First-principles data

r2SCAN+rVV10 predicts that a free-standing (010) film of 6 cation layers cut from antipolar orthorhombic (Pbca) ZrO2 (indexed on a 10.1 × 5.3 × 5.1 Å cell, with 2 HF taken up on each face per 51 Å² cell) (remark: not checked against measurements; the bare film is only metastable; sensitive to the arrangement of H) has a change in ionisation energy from the bare film (from the bulk band edge, mean of both faces) of -1.12 eV.
one-shot HSE06 on r2SCAN+rVV10 orbitals and geometries predicts that a substrate-free Hf0.5Zr0.5O2 film 8 cation layers thick, cut parallel to the (100) plane of the tetragonal P42/nmc crystal (Miller indices referred to a 3.6 × 3.6 × 5.2 Å cell, alternating Hf and Zr planes, 3 H2O adsorbed per 37 Å² cell on each surface) (remark: not checked against measurements; the bare film is only metastable; it may have no barrier to the lower form; some molecules are loosely bound and turn easily; sensitive to the arrangement of H; only metastable) has a change in ionisation energy from the bare film (from the bulk band edge, mean of both faces) of -0.59 eV.
r2SCAN+rVV10 gives a polar o-phase (Pca21) HfO2 (101) film with 8 layers of metal ions and vacuum on both sides (polar axis: c, cell: 1x2 (73 Å²), positive face: F⁻ added, negative face: F replaces O, 3 of each per cell) (remark: not checked against measurements; the bare film is only metastable) a change in ionisation energy from the bare film (from the bulk band edge, mean of both faces) of 1.00 eV.